First-principles data

Formula	Symmetry	Method	Volume [Å³/atom]
Hf3ZrAl2	P-3m1	r²SCAN	19.9